1. Hf2VAl3 in R-3m: r²SCAN mean atoms-in-molecules (AIM) basin volume for Hf 17.6 Å^3, mean atoms-in-molecules (AIM) basin volume for V 15.7 Å^3, mean atoms-in-molecules (AIM) basin volume for Al 17.7 Å^3
2. ZnCu2Rb3F9 in C2: r2SCAN+U mean atoms-in-molecules (AIM) basin volume for Rb 21.6 Å^3, mean atoms-in-molecules (AIM) basin volume for Cu 9.0 Å^3, mean atoms-in-molecules (AIM) basin volume for Zn 8.6 Å^3, mean atoms-in-molecules (AIM) basin volume for F 13.1 Å^3
3. SnAu2AgTe4 in I-42m: r2SCAN+rVV10 mean atoms-in-molecules (AIM) basin volume for Ag 24.8 Å^3, mean atoms-in-molecules (AIM) basin volume for Au 28.9 Å^3, mean atoms-in-molecules (AIM) basin volume for Sn 27.2 Å^3, mean atoms-in-molecules (AIM) basin volume for Te 35.6 Å^3
4. C14H16Ag2F6N6O8S2 in C2/m: r2SCAN+rVV10 mean atoms-in-molecules (AIM) basin volume for F 15.9 Å^3
5. Ga3NiSr2Ge4 in P-4m2: r²SCAN mean atoms-in-molecules (AIM) basin volume for Sr 19.0 Å^3, mean atoms-in-molecules (AIM) basin volume for Ni 17.2 Å^3, mean atoms-in-molecules (AIM) basin volume for Ga 18.7 Å^3, mean atoms-in-molecules (AIM) basin volume for Ge 23.1 Å^3
6. Sn5Ga2Ca5 in C2/m: r²SCAN mean atoms-in-molecules (AIM) basin volume for Ca 15.5 Å^3, mean atoms-in-molecules (AIM) basin volume for Ga 25.1 Å^3, mean atoms-in-molecules (AIM) basin volume for Sn 39.9 Å^3
7. Ag2RhY in P4/mmm: r²SCAN mean atoms-in-molecules (AIM) basin volume for Y 13.8 Å^3, mean atoms-in-molecules (AIM) basin volume for Rh 21.1 Å^3, mean atoms-in-molecules (AIM) basin volume for Ag 19.1 Å^3
8. C12H8O3S in P-1: r2SCAN+rVV10 mean atoms-in-molecules (AIM) basin volume for C 10.3 Å^3, mean atoms-in-molecules (AIM) basin volume for H 6.3 Å^3, mean atoms-in-molecules (AIM) basin volume for O 17.3 Å^3, mean atoms-in-molecules (AIM) basin volume for S 6.6 Å^3
9. CaCo2Ga2B in P4/mmm: r²SCAN mean atoms-in-molecules (AIM) basin volume for Ca 12.9 Å^3, mean atoms-in-molecules (AIM) basin volume for Co 12.9 Å^3, mean atoms-in-molecules (AIM) basin volume for Ga 17.9 Å^3, mean atoms-in-molecules (AIM) basin volume for B 10.1 Å^3
10. Bi3YO6 in R-3: r²SCAN mean atoms-in-molecules (AIM) basin volume for Y 12.4 Å^3, mean atoms-in-molecules (AIM) basin volume for Bi 20.9 Å^3, mean atoms-in-molecules (AIM) basin volume for O 16.3 Å^3
11. LaPd4Si12 in Im-3: r²SCAN mean atoms-in-molecules (AIM) basin volume for La 21.2 Å^3, mean atoms-in-molecules (AIM) basin volume for Pd 19.9 Å^3, mean atoms-in-molecules (AIM) basin volume for Si 16.1 Å^3
12. Li6Mn5FeB6O18 in Pm: r2SCAN+U mean atoms-in-molecules (AIM) basin volume for Li 3.0 Å^3, mean atoms-in-molecules (AIM) basin volume for Mn 10.9 Å^3, mean atoms-in-molecules (AIM) basin volume for Fe 10.7 Å^3, mean atoms-in-molecules (AIM) basin volume for B 1.6 Å^3, mean atoms-in-molecules (AIM) basin volume for O 14.9 Å^3
13. GaSc2As in Cmcm: r²SCAN mean atoms-in-molecules (AIM) basin volume for Sc 11.9 Å^3, mean atoms-in-molecules (AIM) basin volume for Ga 26.4 Å^3, mean atoms-in-molecules (AIM) basin volume for As 31.4 Å^3
14. Zn2Ir2Mo in Cmmm: r²SCAN mean atoms-in-molecules (AIM) basin volume for Mo 12.1 Å^3, mean atoms-in-molecules (AIM) basin volume for Ir 17.4 Å^3, mean atoms-in-molecules (AIM) basin volume for Zn 13.5 Å^3
15. Mg3Cs2Te4 in Ibam: r2SCAN+rVV10 mean atoms-in-molecules (AIM) basin volume for Cs 40.3 Å^3, mean atoms-in-molecules (AIM) basin volume for Mg 7.4 Å^3, mean atoms-in-molecules (AIM) basin volume for Te 58.4 Å^3
16. PtHgNa2I6 in P1: r2SCAN+rVV10 mean atoms-in-molecules (AIM) basin volume for Na 10.4 Å^3, mean atoms-in-molecules (AIM) basin volume for Hg 26.3 Å^3, mean atoms-in-molecules (AIM) basin volume for Pt 23.0 Å^3, mean atoms-in-molecules (AIM) basin volume for I 47.9 Å^3
17. CaI2 in P-3m1: r2SCAN+rVV10 mean atoms-in-molecules (AIM) basin volume for Ca 14.5 Å^3, mean atoms-in-molecules (AIM) basin volume for I 52.6 Å^3
18. VAg2O3F in P2_1/c: r²SCAN mean atoms-in-molecules (AIM) basin volume for Ag 17.5 Å^3, mean atoms-in-molecules (AIM) basin volume for V 6.9 Å^3, mean atoms-in-molecules (AIM) basin volume for O 12.5 Å^3, mean atoms-in-molecules (AIM) basin volume for F 11.5 Å^3
19. In2PdMg5 in I4/mmm: r²SCAN mean atoms-in-molecules (AIM) basin volume for Mg 8.0 Å^3, mean atoms-in-molecules (AIM) basin volume for Pd 55.0 Å^3, mean atoms-in-molecules (AIM) basin volume for In 34.0 Å^3
20. La3NS3 in Pnma: r²SCAN mean atoms-in-molecules (AIM) basin volume for La 21.3 Å^3, mean atoms-in-molecules (AIM) basin volume for N 16.4 Å^3, mean atoms-in-molecules (AIM) basin volume for S 29.9 Å^3
21. InMnLaSe3 in Pnma: r2SCAN+rVV10 mean atoms-in-molecules (AIM) basin volume for La 22.1 Å^3, mean atoms-in-molecules (AIM) basin volume for Mn 13.8 Å^3, mean atoms-in-molecules (AIM) basin volume for In 27.7 Å^3, mean atoms-in-molecules (AIM) basin volume for Se 32.5 Å^3
22. Co9ZrLa2 in R-3m: r²SCAN mean atoms-in-molecules (AIM) basin volume for La 19.4 Å^3, mean atoms-in-molecules (AIM) basin volume for Zr 14.4 Å^3, mean atoms-in-molecules (AIM) basin volume for Co 13.9 Å^3
23. Au4BaSi2 in Cmmm: r²SCAN mean atoms-in-molecules (AIM) basin volume for Ba 23.4 Å^3, mean atoms-in-molecules (AIM) basin volume for Au 21.9 Å^3, mean atoms-in-molecules (AIM) basin volume for Si 16.0 Å^3
24. NiVSi in Pnma: r²SCAN mean atoms-in-molecules (AIM) basin volume for V 10.2 Å^3, mean atoms-in-molecules (AIM) basin volume for Ni 12.7 Å^3, mean atoms-in-molecules (AIM) basin volume for Si 13.6 Å^3
25. PtLaO3 in C2/m: r²SCAN mean atoms-in-molecules (AIM) basin volume for La 17.9 Å^3, mean atoms-in-molecules (AIM) basin volume for Pt 15.6 Å^3, mean atoms-in-molecules (AIM) basin volume for O 11.5 Å^3
26. Rh3SrB2 in P6/mmm: r²SCAN mean atoms-in-molecules (AIM) basin volume for Sr 15.5 Å^3, mean atoms-in-molecules (AIM) basin volume for Rh 16.5 Å^3, mean atoms-in-molecules (AIM) basin volume for B 7.9 Å^3
27. Np2RbBr11 in Ibam: r2SCAN+U mean atoms-in-molecules (AIM) basin volume for Rb 31.7 Å^3, mean atoms-in-molecules (AIM) basin volume for Np 18.7 Å^3, mean atoms-in-molecules (AIM) basin volume for Br 40.6 Å^3
28. CaCm(PO4)2 in P-1: r²SCAN mean atoms-in-molecules (AIM) basin volume for Ca 11.6 Å^3, average QTAIM atomic volume of Cm 15.7 Å^3, mean atoms-in-molecules (AIM) basin volume for P 2.7 Å^3, mean atoms-in-molecules (AIM) basin volume for O 13.7 Å^3
29. TaNd3O7 in C222_1: r²SCAN mean atoms-in-molecules (AIM) basin volume for Nd 16.6 Å^3, mean atoms-in-molecules (AIM) basin volume for Ta 9.1 Å^3, mean atoms-in-molecules (AIM) basin volume for O 14.7 Å^3
30. Fe3MnCa4O10 in P2_1/c: r2SCAN+U mean atoms-in-molecules (AIM) basin volume for Ca 11.7 Å^3, mean atoms-in-molecules (AIM) basin volume for Mn 7.7 Å^3, mean atoms-in-molecules (AIM) basin volume for Fe 9.1 Å^3, mean atoms-in-molecules (AIM) basin volume for O 14.1 Å^3
31. SnZn3Sc4 in R-3m: r²SCAN mean atoms-in-molecules (AIM) basin volume for Sc 12.5 Å^3, mean atoms-in-molecules (AIM) basin volume for Zn 24.0 Å^3, mean atoms-in-molecules (AIM) basin volume for Sn 33.4 Å^3
32. Mg5AuIn4 in P4/mmm: r²SCAN mean atoms-in-molecules (AIM) basin volume for Mg 7.6 Å^3, mean atoms-in-molecules (AIM) basin volume for Au 32.9 Å^3, mean atoms-in-molecules (AIM) basin volume for In 36.6 Å^3